{"compound": "Nb4AuIn", "space_group": "Cmmm, No. 65", "method": "PBEsol + spin-orbit coupling", "resistivity at 300 K [μΩ cm]": 23.0}
{"compound": "Sr6GaN5", "space_group": "P63/mcm", "method": "r²SCAN", "band edge's slope at 300 K (valence edge at a fixed lattice) [meV/K]": 0.24, "band edge's zero point shift (valence edge at a fixed lattice) [meV]": 127, "band edge's shift at 300 K (valence edge at a fixed lattice) [meV]": 168}
{"compound": "Ca2ScRuO6", "space_group": "P2_1/c, No. 14", "method": "r²SCAN", "remark": "without LO-TO splitting", "highest zone-center phonon frequency [cm⁻¹]": 764}
{"compound": "CaMgGe2O6", "space_group": "C2/c", "method": "r²SCAN", "vibrational free energy (50 K) [meV/atom]": 73, "vibrational free energy (100 K) [meV/atom]": 72, "vibrational free energy (200 K) [meV/atom]": 64, "vibrational free energy (298 K) [meV/atom]": 49, "vibrational free energy (600 K) [meV/atom]": -31, "vibrational free energy (1000 K) [meV/atom]": -192}
{"compound": "Ag3VSeS3", "space_group": "R3m, No. 160", "system": "holes in the valence band", "method": "HSE06 + spin-orbit coupling", "highest power factor over relaxation time (300 K) [×10¹⁰ W/(m K² s)]": 15, "highest power factor over relaxation time (600 K) [×10¹⁰ W/(m K² s)]": 41, "highest power factor over relaxation time (900 K) [×10¹⁰ W/(m K² s)]": 62}
{"compound": "Sr3Cu2O5", "space_group": "Immm", "method": "PBEsol+U", "remark": "without LO-TO splitting", "highest zone-center phonon frequency [cm⁻¹]": 525}
{"compound": "palmierite-type Ba3Nb2O8", "space_group": "R-3m, No. 166", "system": "holes in the valence band", "method": "r²SCAN + spin-orbit coupling", "Seebeck coefficient at 300 K (doping 1e+18 per cm³) [μV/K]": 764, "Seebeck coefficient at 300 K (doping 1e+19 per cm³) [μV/K]": 566, "Seebeck coefficient at 300 K (doping 1e+20 per cm³) [μV/K]": 370, "Seebeck coefficient at 300 K (doping 1e+21 per cm³) [μV/K]": 181}
{"compound": "BaBiO2I", "space_group": "Cmcm, No. 63", "system": "evaluated at temperature T = 300 K", "method": "r²SCAN", "lattice thermal conductivity [W/(m K)]": 2.8, "isotopically pure lattice thermal conductivity [W/(m K)]": 2.8, "lattice thermal conductivity in 100 nm grains [W/(m K)]": 2.2, "lattice thermal diffusivity [mm²/s]": 1.9, "isochoric heat capacity [MJ/(m³ K)]": 1.46, "heat capacity weighted anharmonic linewidth percent of frequency": 2.3}